First-principles data

compound & system & theory & remark & distance of its centre of mass from the sheet's mid-plane [Å] & lateral distance of its centre of mass from the defect's centre [Å] & Bader charge of the molecule's atoms together [e] & shortest distance from the molecule's O to the sheet's C [Å] & O-O distance between the molecule's formerly bonded atoms [Å] & largest displacement of an atom of the sheet [Å] \\
\hline
one O₂ molecule on free-standing graphene with a hexavacancy formed by removing one six-membered ring & dissociated, chemisorbed & r²SCAN+rVV10 & one such state, which may not be the lowest & 0.00 & 0.82 & -1.96 & 1.44 & 2.989 & 0.32 \\